First-principles data

PBEsol gives polar orthorhombic (Pca21) ZrO₂ with Te on 6.25% of the cation sites (stress-free, one quasi-random Zr30Te2O64 cell, uniform polarization reversal with the polar and spacer layers swapping roles) (remark: not checked against measurements; the saddle didn't fully converge; the band's highest image may be no saddle; another path to the same state is lower) a switching barrier E_b of 110.1 meV per formula unit. r2SCAN+rVV10 predicts that the ligand transfer Cl* + HCOOH → HCOO* + HCl, which hands HCOO to a top Mg atom (originally bonded to 5 Cl) on (10-14) MgCl₂ surface (1.56 nm² cell) has a Bader charge of the reacting Mg at the TS of 1.75 e, a Bader charge of the reacting Cl at the TS of -0.41 e and a Bader charge of the reacting H at the TS of 0.37 e.